{"formula": "α-Si3N4", "case": "Cr substituting for Si, substitutional on Wyckoff letter c (multiplicity 6), nitrogen coordination number 4, mean neighbour distance 1.74 Å", "xc": "DD-RSH-CAM", "remark": "less sure for a partly filled d or f shell; this method missed its lab check", "transition level above valence band (+1/0) [eV]": 0.55, "transition level below conduction band (+1/0) [eV]": 6.70, "transition level above valence band (0/-1) [eV]": 2.96, "transition level below conduction band (0/-1) [eV]": 4.29}
{"formula": "β-Ga2O3", "sg": "C2/m", "case": "vacancy of Ga, on the Ga site with 4 O neighbours at a mean 1.84 Å, net spin 1 μB at charge -2 and 0 μB at charge -3, in a metastable form at charge -2", "xc": "HISS", "remark": "one charge is never the lowest (negative U); this method missed its lab check", "transition level above valence band (-2/-3) [eV]": 2.43, "transition level below conduction band (-2/-3) [eV]": 2.96}
{"formula": "B-Ta2O5", "case": "Rh substituting for Ta", "xc": "G₀W₀@r²SCAN + r²SCAN relaxation energies", "remark": "less sure for a partly filled d or f shell; the host's gap is unsure; not converged with the cell's size; not checked against measurements", "transition level above valence band (-1/-2) [eV]": 2.07, "transition level above valence band (-2/-3) [eV]": 4.64}
{"formula": "diamond cubic Si", "sg": "Fd-3m", "case": "vanadium (V, which isn't a vacancy) on Si's site, net spin 1 μB at charge 0 and 2 μB at charge -1", "xc": "DFT-r2SCAN", "remark": "the spin is unsure; this method missed its lab check", "transition level above valence band (0/-1) [eV]": 0.10, "transition level below conduction band (0/-1) [eV]": 0.68}